Simulation summary

## monoclinic hafnium dioxide, Al_Hf-Sr_Hf associate, charge -3, atom: O with 1 Al at 1.80 Å, 1 Hf at 2.01 Å and 1 Sr at 2.37 Å, 1.8 Å from the defect
r²SCAN ΔSCF results
remark: such values missed their lab check
O 1s binding energy shift with respect to the corresponding site in the pristine bulk: -1.47 eV
O 1s XPS chemical shift vs. the mean of all oxygen sites in the defect-free crystal: -1.72 eV
O 1s BE shift due to initial-state effects, relative to the same lattice site in the pristine bulk: -1.67 eV
ΔEB(O 1s) due to final-state effects (vs. the same site in the pristine host): 0.20 eV